Simulation summary

r²SCAN run on 4H-SiC [No. 186], P dopant on a Si site paired with a Si-site vacancy, 4H polytype, charge -3, on the Si site with 4 C at 1.88 to 1.89 Å and the Si site with 4 C at 1.89 to 1.90 Å, atom: P with 4 C at 1.69 to 1.85 Å, part of the defect finished: ground-state Bader charge of P = 2.37 e
r²SCAN run on a-In–Ga–Zn–O with cation ratio In:Ga:Zn = 1:1:2, Zn atom (bonded to 4 O; 3.03 Å from the defect) at interstitial H (charge -1; as a hydroxyl; nearest metals Zn at 2.4 Å, Zn at 2.4 Å, Zn at 2.5 Å, Ga at 2.8 Å and In at 3.0 Å) (remark: not checked against measurements; a learned potential made the glass; it may ionize in a larger cell; metals trap two of the electrons, and in HSE06 such forms are almost never as stable as charge +1; without the cell's charged background, about 0.2 eV higher per unit of positive charge; with the core hole its sign may differ) finished: Zn 1s XPS binding energy shift (initial-state approximation) referenced to the mean of all Zn sites in the defect-free film = -0.44 eV, Zn 1s BE shift (initial state only, same atom, defective minus pristine) = 0.10 eV
LAK + Landauer transport run on the rock-salt TiN(001) / L12 Al3Sc(111) junction, listed from the bottom up, matched at 10:3 surface cells, strained by up to 1.8%, close-packed rows parallel (remark: the same calculation in r2SCAN missed its lab check on sharp joins of pure metals; an idealized interface) finished: specific resistance (resistance × area) = 2.88 fΩ m², average interface reflection coefficient for electrons coming from the TiN below = 79.2 %, average reflection probability of electrons arriving from the overlying Al3Sc = 56.4 %, ballistic Landauer conductance per unit area = 0.2354 ×10¹⁵ S/m²
r²SCAN run on amorphous InGaZnO4, H atom (neighbours Zn at 1.66 Å (which has 3 O), Zn at 1.72 Å (3 O); nearest O at 2.91 and 2.95 Å) at an O vacancy holding two H (charge +2; as one H on metal and a hydroxyl; the missing O was bonded to 1 Ga and 3 Zn; nearest metals Zn at 1.8 Å, Zn at 1.9 Å, Zn at 2.7 Å, Ga at 3.1 Å and In at 3.4 Å) (remark: such values missed their lab check, which had only other elements; a learned potential made the glass; the sign means little, as η is near 1) finished: NQCC C_Q for ²H = -0.041 MHz, quadrupolar asymmetry parameter ηQ = 0.96
r²SCAN+rVV10 run on short-circuited TiB2(0001)/Al0.67Sc0.33N(0001)/TiB2(0001) capacitor with a wurtzite film and B-terminated electrodes, 8 cation planes thick, ordered alloy with zigzag chains of the rarer cation, AlB2-type TiB2 strained to fit the film, abrupt single-domain model, planes counted from the interface that the polarization points away from (remark: not checked against measurements; the electrode is strained by up to 6.8%; an electrode reconstructed) finished: mean cation Bader charge q_Bader in cation plane 7 = 2.23 e, mean cation Bader charge q_Bader in cation plane 8 = 2.20 e
r²SCAN with semicore states run on a-In–Ga–Zn–O with cation ratio In:Ga:Zn = 10:1:1, O atom (bonded to 4 In at 2.12 to 2.26 Å), defect-free, quenched sample 4 (remark: such values missed their lab check; a learned potential made the glass) finished: oxygen-17 quadrupolar coupling C_Q = 1.42 MHz
rev-vdW-DF2 run on SiCl2 adsorbed on the Si-terminated CoSi2(111) surface pre-covered by 10.8 O nm⁻², 1.12 nm² cell (remark: the surface itself rearranges; the layer rearranges into a lower form than its reference; an adsorbed state may be short-lived; the layer has a lower arrangement that the search missed; may include a further rebuilding of the surface) finished: net QTAIM charge on the adsorbate = -0.26 e, adsorbate-induced work function change = 0.02 eV, ω_max of the adsorbate (harmonic) = 507 cm-1
harmonic transition-state theory on optB88-vdW//rev-vdW-DF2 run on CH3NCH2* → CH3NCH* + H* on Al/Ni-terminated NiAl(110) (remark: the same calculation in rev-vdW-DF2 missed its lab check on barriers) finished: log10 of the forward rate coefficient in s⁻¹ at 200 °C = 8.6, log10 of the forward rate coefficient in s⁻¹ at 300 °C = 9.4, log10 of the forward rate coefficient in s⁻¹ at 400 °C = 9.9, base-10 logarithm of the per-site reverse rate constant in s⁻¹ at 300 °C and unit coverages = 8.0, log₁₀ of the surface reaction probability per collision from the gas phase at 300 °C = 0.0
PBE0-D3(BJ) run on the gas-phase reaction Zr(CF3)(NMe2)3 → Zr(CF3)(NMe2)2 + NMe2 (remark: not checked against measurements; a species has a lower, rearranged form) finished: bond dissociation enthalpy at 298 K = 369.1 kJ mol⁻¹, ΔS_rxn at 298 K and 1 bar = 202 J/(mol K)
PBE0-D3(BJ) run on gaseous AlI3 finished: dipole moment μ = 0.00 D, energy of the highest occupied molecular orbital = -7.75 eV, calculated HOMO-LUMO separation = 5.80 eV, ZPE correction to the electronic energy = 7.8 kJ mol⁻¹, S⦵(298 K) = 366 J/(mol K), harmonic wavenumber of the strongest infrared band = 433 cm-1
r²SCAN with semicore states run on non-crystalline Ga-Zn oxide of metal composition Ga:Zn = 1:5, O atom (bonded to 4 Zn at 1.95 to 2.04 Å), defect-free, quenched sample 2 (remark: such values missed their lab check; a learned potential made the glass) finished: oxygen-17 quadrupolar coupling C_Q = 2.75 MHz
PBE0-D3(BJ)//ωB97X-D3(BJ) run on gas-phase reaction Hf(CH3)2Cp2 + SiH(OSiH3)3 → Hf(Si(OSiH3)3)(CH3)Cp2 + CH4, second reactant: a molecular model of a hydride; surface modeled: silica (remark: not checked against measurements) finished: Δ‡H at 298 K (singlet PES, referenced to separated reactants) = 90.5 kJ mol⁻¹
transition-state theory on optB88-vdW//r²SCAN+rVV10 run on clean Mo(110), reaction Mo(NMe2)4 → C8H23MoN4* + H* (by C-H scission; Mo(NMe2)4 = tetrakis(dimethylamido)molybdenum) at a full inhibitor layer of aniline (bound by aniline → C6H6N* + ½ H2; 2.6 per nm²), 1.54 nm² cell, gas at 10 Pa (remark: not checked against measurements; an unconfirmed saddle; the inhibitors move aside, over an unknown barrier; with estimated vibrations) finished: log10 of the rate constant from the adsorbed state in s⁻¹ at 250 °C = -5.5
rev-vdW-DF2 run on hydroxyl-terminated monoclinic HfO2(-111) with 2.3 terminal and 2.3 bridged OH per nm², band of the bend of OH bonded to two Hf (the higher in wavenumber of 2 such; 2 modes per cell) at the reacting site before the step O-H* + HfCl4 → O-HfCl3* + HCl, 1.3 nm² cell (remark: such values missed their lab check in r2SCAN+rVV10) finished: harmonic freq. (intensity-weighted avg.) = 1075 cm-1
PBEsol ΔSCF on HSE06 geometries run on 4H-SiC substrate with its polar faces covered by nitrided SiO2, Si atom (bonded to 2 O at 1.64 to 1.68 Å, 1 N at 1.76 Å and 1 C at 1.92 Å; 1.8 Å from the defect's centre; 2.2 Å into the amorphous SiO2 from the interface at the Si face (0001) of 4H-SiC) at an O vacancy (charge +2; 2.0 Å into the amorphous SiO2 from the interface at the Si face (0001) of 4H-SiC) in a stack (remark: atoms' shifts narrowly missed their lab check; one small model of the interface; atoms move off their sites; the frozen core made Si's shifts 12% too large in test molecules) finished: XPS binding-energy shift of Si 2p from the same atom's defect-free value = -0.11 eV, initial-state term of ΔEB(Si 2p) relative to the same atom in the defect-free model = 0.34 eV, screening part of the defect-induced Si 2p core-level shift (same atom, with vs. without the defect) = -0.45 eV
rev-vdW-DF2//r²SCAN+rVV10 run on OH on fully dehydroxylated α-quartz SiO2(0001), closed by siloxane bridges, coverage 0.70 per nm², intact (remark: not checked against measurements; a bond of the surface opens) finished: binding energy to the surface (negative if bound) = -1.14 eV
r²SCAN+rVV10 run on Ti-site-substituted TiO2 of α-PbO2 type containing 2 Si per 8-formula-unit cell, one quasi-random cell, stress-free, space group Pc (remark: not checked against measurements; the α-PbO2-type cell's phonons weren't tested) finished: average length of the bonds to titanium = 1.935 Å, CN_eff(Ti) = 5.6, average length of the bonds to silicon = 1.796 Å, CN_eff(Si) = 5.7
HISS + transition-state theory with a kT/h prefactor run on V_O near the Al2SiO5/GaN(0001) interface, 0.8 Å into the amorphous Al2SiO5 from interface 1, the Ga face, (0001), of GaN against Al2SiO5, total charge +1, reaction: H in the O vacancy → the vacancy + H on a nearby anion (remark: one path at one site in one model; not checked against measurements) finished: common logarithm of the forward rate coefficient in s⁻¹, with zero-point correction, at 125 °C = -23.6, common logarithm of the forward rate coefficient in s⁻¹, with zero-point correction, at 400 °C = -8.5
ωB97M-V//ωB97X-D3(BJ) run on gas-phase reaction HfCpCl3 + SiH(NH2)3 → HfHCpCl2 + SiCl(NH2)3, second reactant: a molecular model of a hydride on nitride; surface modeled: silicon nitride (remark: another of the model's groups binds in the highest saddle, which may lie too low) finished: Eckart tunnelling factor κ at 100 °C for the highest TS = 1, Eckart tunnelling factor κ at 200 °C for the highest TS = 1, Eckart tunnelling factor κ at 300 °C for the highest TS = 1, Eckart tunnelling factor κ at 400 °C for the highest TS = 1
r²SCAN+rVV10 run on wurtzite ZnO with Ti on 4.17% of the cation sites and compensating vacancies on 4.17% of the cation sites, stress-free, one quasi-random Zn44Ti2O48 cell, single domain (remark: not checked against measurements) finished: 33 component of the piezoelectric stress tensor e = 1.41 C/m2, 31 component of the piezoelectric stress tensor e = -0.64 C/m2, 15 component of the piezoelectric stress tensor e = -0.47 C/m2, e31,eff of a substrate-clamped thin film = -1.40 C/m2
RPBE on rescaled r²SCAN geometries run on cubic ScAl3 [No. 221], free-standing (111) slab, 3.07 nm thick,, 13 atomic layers, with 3.5 H atoms/nm² adsorbed in an ordered layer on the top face (remark: not checked against measurements) finished: [E(slab + n H) − E(slab) − (n/2) E(H2)]/n without ZPE = -0.23 eV
PBE0-D3(BJ)//ωB97X-D3(BJ) run on dissociative electron ionisation of an isolated GeI3 molecule into GeI2⁺, atomic iodine and 2 outgoing electrons (remark: not checked against measurements) finished: thermochemical reaction threshold ΔE(0 K) = 10.07 eV
transition-state theory on rev-vdW-DF2//r²SCAN+rVV10 run on amorphous Al2O3 with 7.2×10¹⁴ OH/cm², reaction O-H* + MoO2Cl2 → O-MoO2Cl* + HCl at a full inhibitor layer of (diethylamino)trimethylsilane (bound by SiMe3(NEt2) + H* → SiC3H9* + C4H11N; 2.7 per nm²), less one molecule per cell,, 1.11 nm² cell, gas at 10 Pa (remark: not checked against measurements; one patch of a glass that a learned potential made; the slab has a lower form; with estimated vibrations) finished: kB T² d ln k/dT for the reaction from the adsorbed state at 400 °C = 1.07 eV, log10 of the rate constant from the adsorbed state in s⁻¹ at 400 °C = 5.2, lg(k_rev/s⁻¹), T = 400 °C = 8.5, Arrhenius activation energy for desorption of the gaseous product at 400 °C = 0.33 eV, log10 k in s⁻¹ for the product desorption step at 400 °C = 13.1, log10 of the probability of reaction per gas-surface collision at 400 °C = -5.5
PW6B95-D3(BJ)//ωB97X-D3(BJ) run on gas-phase insertion TiCpCl3 + SiCl2 → Ti(SiCl3)CpCl2 (remark: the same calculation in ωB97M-V missed its lab check on activation energies) finished: Δ‡H at 298 K (singlet PES, referenced to separated reactants) = -21.9 kJ mol⁻¹